HSE06 hybrid DFT gives Sc on Hf's site next to interstitial H in monoclinic HfO2 (P21/c) (charge -1, spin 1/2, about C1 symmetry, nucleus: O with 1 H at 0.99 Å, 1 Sc at 2.12 Å and 2 Hf at 2.19 to 2.21 Å, 2.19 Å from the atom with the most spin) (remark: this charge is never the stable one) a ¹⁷O isotropic hyperfine coupling constant of -36.4 MHz, an axial component of the ¹⁷O hyperfine tensor, (A∥ − A$_{iso}$)/2 of -9.40 MHz, a ¹⁷O quadrupole coupling constant of -5.99 MHz, a quadrupolar asymmetry parameter η$_Q$ of 0.19, a net spin within the atom's Voronoi cell of 0.053 electrons and a local s-channel spin population (PAW-sphere projection) of 0.004 electrons.